First-principles data

At the LAK on r²SCAN geometries level, an In atom (bonded to 6 O; 2.62 Å from the defect) at interstitial H (charge -1; as H on metal; nearest metals In at 1.8 Å, Ga at 1.9 Å, Ga at 2.3 Å, In at 2.6 Å and Ga at 3.7 Å) in amorphous In-Ga-Zn oxide (In:Ga:Zn = 3:2:1) (remark: such values missed their lab check, which had only other elements; a learned potential made the glass; usually not the lowest form at this charge; includes a lasting rearrangement of the glass) shows a C_Q(¹¹⁵In) of -77 MHz.
According to r2SCAN, an In atom (bonded to 5 O; 2.66 Å from the defect) at interstitial H (charge +1; as a hydroxyl; nearest metals In at 2.6 Å, Zn at 2.6 Å, In at 2.7 Å, In at 2.7 Å and In at 3.0 Å) in amorphous oxide of In and Zn in the atomic ratio 2:1 (remark: such values missed their lab check, which had only other elements; a learned potential made the glass; includes a lasting rearrangement of the glass) has a C_Q(¹¹⁵In) of 308 MHz and an electric field gradient asymmetry parameter of 0.72.
According to r2SCAN, an In atom (bonded to 6 O at 2.09 to 2.46 Å) in non-crystalline In2O3 (defect-free, melt-quenched sample 7) (remark: such values missed their lab check, which had only other elements; a learned potential made the glass) has a C_Q(¹¹⁵In) of -100 MHz and an electric field gradient asymmetry parameter of 0.08.
According to r2SCAN, an In atom (bonded to 5 O; 3.57 Å from the defect) at an O vacancy holding one H (charge +1; as H on metal; the missing O was bonded to 2 In and 1 Ga; nearest metals Ga at 2.0 Å, In at 2.1 Å, In at 2.2 Å, In at 3.4 Å and In at 3.6 Å) in amorphous oxide of In and Ga in the atomic ratio 2:1 (remark: such values missed their lab check, which had only other elements; a learned potential made the glass; includes a lasting rearrangement of the glass) has a C_Q(¹¹⁵In) of -273 MHz and an electric field gradient asymmetry parameter of 0.87.
According to HSE06 on r²SCAN geometries, an In atom (bonded to 5 O at 2.04 to 2.21 Å) in a-In–Ga–Zn–O with cation ratio In:Ga:Zn = 3:1:1 (defect-free, melt-quenched sample 6) (remark: such values missed their lab check, which had only other elements; a learned potential made the glass) has a C_Q(¹¹⁵In) of 162 MHz.
At the LAK on r²SCAN geometries level, an In atom (bonded to 5 O; to 6 O without the defect; 2.80 Å from the defect) at an O vacancy holding one H (charge -1; as H on metal; the missing O was bonded to 4 In; nearest metals In at 1.9 Å, In at 2.0 Å, In at 2.3 Å, In at 2.9 Å and Zn at 3.7 Å) in amorphous oxide of In and Zn in the atomic ratio 5:1 (remark: such values missed their lab check, which had only other elements; a learned potential made the glass; it may ionize in a larger cell; metals trap two of the electrons, and in HSE06 such forms are almost never as stable as charge +1) shows a C_Q(¹¹⁵In) of 221 MHz.